Calculated properties

YInN2 (space group P4/nmm) (-1.6% uniaxial strain along [110]) was studied in HSE06@PBE, where its calculated energy band gap equals 1.7 eV.
tetragonal bismuth chloride oxide (under uniaxial strain of +4.5% in the [110] direction, other dimensions fixed) was studied in DFT (LDA), where its calculated energy band gap equals 2.3 eV. In experiments on unstrained BiOCl (matlockite, P4/nmm), the band gap is 3.3 eV (indirect, approximate).